orthorhombic Al2CoTeO8 (space group #65)
functional: PET-OMat-S (machine-learned potential)
lowest optical phonon at the zone centre (negative if imaginary): 115.2 cm⁻¹

monoclinic Zn9CaSr2 (space group #12)
functional: SevenNet-l3i5 (machine-learned potential)
lowest optical phonon at the zone centre (negative if imaginary): 43.42 cm⁻¹